{"compound": "monoclinic zirconia", "system": "vacancy–F defect pair (V_O–F_O), charge 0, spin 1/2, on the O site with 4 Zr at a mean 2.21 Å and the O site with 3 Zr at a mean 2.09 Å, about C1 symmetry, nucleus: F with 3 Zr at 2.14 to 2.27 Å, part of the defect, 2.23 Å from the atom with the most spin", "method": "HSE06", "net spin on the atom (in its Voronoi cell) [electrons]": 0.043, "net p spin on the atom (in its PAW sphere) [electrons]": 0.006}
{"compound": "Ti on Se's site in free-standing monolayer 2H-WSe2", "method": "r²SCAN+rVV10", "remark": "such values missed their lab check", "transition level above valence band (+1/0) [eV]": 0.05, "transition level below conduction band (+1/0) [eV]": 1.66, "transition level relative to the vacuum level (+1/0) [eV]": -5.30, "transition level above valence band (0/-1) [eV]": 1.87, "transition level below conduction band (0/-1) [eV]": -0.17, "transition level relative to the vacuum level (0/-1) [eV]": -3.47}